Ta substituting for Rh at the Σ3 (112)[1-10] symmetric tilt grain boundary in CsCl-type RhAl, substituting on the most open Rh site, one solute atom per 0.87 nm² / r²SCAN (remark: not checked against measurements) / segregation energy from a substitutional site in bulk RhAl (negative if bound): -1.19 eV